First-principles data

DFT-PBE gives NiIrGe2 (Pmn21) (+1% equibiaxial strain in (001)) a longest distance from Ir to its first shell of neighbours of 3.026 Å and a strain normal to the (001) plane of -1.129 %.
PBE+rVV10L gives ScGe2SbTe5 (P3m1) (+1% equibiaxial strain in (0001)) a theoretical band gap of 0.38 eV.
DFT-PBEsol predicts that Ru2SrBaO6 (Imm2) (pressurized to 10 GPa) has a theoretical band gap of 0.00 eV.
RPBE predicts that Ag3Li3PAs (P3m1) (pressurized to 20 GPa) has a density of states within about 0.2 eV of the Fermi level of 0.074 states/eV per atom.